DFT results

Cu_3 cluster on OH/H-terminated Si(100)-(2×1) (one OH and one H per dimer, all OH on the same side of the dimer row), lowest-energy geometry found, no chemical reaction with the support by r2SCAN+rVV10 (remark: this method missed its lab check; an atom lies within the surface; rests on an intact structure that is metastable against reacting with the surface; the flat form isn't level) => formation energy per atom relative to the bulk metal 1.44 eV, energy released per atom on forming the adsorbed cluster from free gas-phase atoms (positive if exothermic) 2.69 eV